{"compound": "yttrium hexaboride (YB6)", "space_group": "#221", "method": "r²SCAN", "density [g/cm³]": 3.73, "energy above competing phases [meV/atom]": 15, "states at Fermi level [per eV per atom]": 0.11, "measured": "density 3.7 g/cm³"}
{"compound": "Mg2Zn", "space_group": "#147", "method": "r²SCAN", "density [g/cm³]": 3.28, "energy above competing phases [meV/atom]": 36, "cohesive energy [eV/atom]": 1.68, "states at Fermi level [per eV per atom]": 0.33}
{"compound": "Re3Co", "space_group": "#194", "system": "(10-10) facet", "method": "RPBE", "remark": "on (10−10), next to Co and Re", "energy of N2's fragments side by side in RPBE [eV]": -1.48}
{"compound": "Pb3Al4O9", "space_group": "#35", "method": "a calculation of effective masses (r²SCAN on HSE06's structure, without spin-orbit coupling)", "distance from the electrons' edge to the other spin's [eV]": 0.00, "electrons' distance to the next band at their edge [eV]": 0.53, "holes' least distance to the next band, among the states near their edge [eV]": 0.11, "hole mass in the lightest direction [mₑ]": 1.46, "hole mass in the heaviest direction [mₑ]": 4.87, "distance from the holes' edge to the other spin's [eV]": 0.00}
{"compound": "Rb(HNO3)3(NO3)", "space_group": "#173", "method": "r²SCAN+rVV10", "formation energy [eV per atom]": -0.65}
{"compound": "Sr8NiFe6RhO24", "space_group": "#221", "method": "r²SCAN", "density [g/cm³]": 5.82, "cohesive energy [eV/atom]": 5.19, "states at Fermi level [per eV per atom]": 0.271}
{"compound": "TaNb2N3", "space_group": "P63/mmc", "method": "r²SCAN", "formation energy [eV per atom]": -1.33}
{"compound": "lutetium(III) telluride (Lu2Te3)", "space_group": "#70", "method": "r²SCAN+D4", "shear modulus [GPa]": 26, "Young's modulus [GPa]": 64}
{"compound": "Sc4HfN5", "space_group": "#139", "system": "(001) facet", "method": "the study of adsorption in HSE06+D4 (starting from r²SCAN's structures)", "adsorption energy of O by HSE06+D4 [eV]": -0.01}
{"compound": "KZnHTe", "space_group": "#186", "method": "r²SCAN+rVV10", "density [g/cm³]": 3.94, "energy above competing phases [meV/atom]": 7, "cohesive energy [eV/atom]": 2.50}
{"compound": "Mn2Co5Ir13", "space_group": "Cm", "method": "r²SCAN", "remark": "the magnetic order is undecided", "magnetic moment [μB per atom]": 0.00}
{"compound": "NiTa24S49", "space_group": "Cm", "method": "r²SCAN", "density [g/cm³]": 6.42, "energy above competing phases [meV/atom]": 11, "cohesive energy [eV/atom]": 5.77, "states at Fermi level [per eV per atom]": 0.20}
{"compound": "Mg2Pt2SbTe", "space_group": "#115", "method": "r²SCAN", "volume [Å³ per atom]": 21.1}
{"compound": "C40 CrSi2", "space_group": "P6222", "method": "r²SCAN", "density [g/cm³]": 5.17, "energy above competing phases [meV/atom]": 21, "cohesive energy [eV/atom]": 4.52, "measured": "density 5 g/cm³ (hexagonal, theoretical density)"}
{"compound": "Co2NiSn3", "space_group": "#65", "system": "(001) facet, slab: large", "method": "r²SCAN", "adsorption energy of H by r2SCAN [eV]": -0.83, "adsorption energy of Cl by r2SCAN [eV]": -1.42, "adsorption energy of H less that of Cl by r2SCAN [eV]": 0.59}
{"compound": "AgS3", "space_group": "#5", "method": "r²SCAN+rVV10", "volume [Å³ per atom]": 21.4}
{"compound": "Cu7Zr16N16Se12", "space_group": "#6", "method": "r²SCAN", "energy above competing phases [meV/atom]": 36, "states at Fermi level [per eV per atom]": 0.08}
{"compound": "Mg2ScSbN4", "space_group": "#15", "system": "zinc substituting for scandium", "method": "the study of a defect (r²SCAN+rVV10, against HSE06's band edges)", "defect's formation energy in mid-gap, under the growth that favours it [eV]": 0.51}
{"compound": "Zr3Fe4Ge2Si2", "space_group": "#71", "method": "r²SCAN", "volume [Å³ per atom]": 15.2}
{"compound": "KV3O8", "space_group": "Pc", "method": "r²SCAN+rVV10", "bulk modulus [GPa]": 32}
{"compound": "Hf9N10H2", "space_group": "#2", "method": "r²SCAN", "formation energy [eV per atom]": -1.62}
{"compound": "KY4In2N3", "space_group": "#166", "method": "PBEsol", "formation energy [eV per atom]": -1.17}
{"compound": "Mg18Ni8ZnGaSb8Te12", "space_group": "Pm", "system": "(001) surface", "method": "r²SCAN", "remark": "on the second side of (001), next to Ni and Zn", "energy of H2's fragments side by side in r2SCAN [eV]": -0.63}
{"compound": "Ba2Ca2Cu2Ga2O6SeS", "space_group": "P21/m", "method": "HSE06+D3", "calculated band gap [eV]": 1.77}
{"compound": "Sc6Ge7Br14Cl18", "space_group": "#143", "method": "r²SCAN+rVV10", "density [g/cm³]": 3.23, "cohesive energy [eV/atom]": 3.76}
{"compound": "LuNi", "space_group": "I41/amd", "method": "r²SCAN", "density [g/cm³]": 10.48, "energy above competing phases [meV/atom]": 10, "cohesive energy [eV/atom]": 4.93, "states at Fermi level [per eV per atom]": 0.70}
{"compound": "Lu3GeV7WO24", "space_group": "#1", "method": "HSE06", "remark": "the magnetic order is undecided", "magnetic moment [μB per atom]": 0.17}
{"compound": "Hg3Bi4Sb2", "space_group": "#2", "method": "r²SCAN+rVV10", "bulk modulus [GPa]": 26}
{"compound": "CrO(PO4)", "space_group": "P4/n", "method": "r²SCAN", "density [g/cm³]": 3.35, "energy above competing phases [meV/atom]": -6, "cohesive energy [eV/atom]": 5.11}
{"compound": "CaLu2Rh2GeSi2", "space_group": "Cmc21", "method": "r²SCAN", "volume [Å³ per atom]": 18.7}
{"compound": "beryllium sulfide (BeS)", "space_group": "#160", "method": "HSE06+D3", "calculated band gap [eV]": 4.37, "measured": "BeS (F-43m): band gap 5.5 eV"}
{"compound": "MgFeIr2", "space_group": "P4/mmm", "method": "r²SCAN", "formation energy [eV per atom]": -0.31}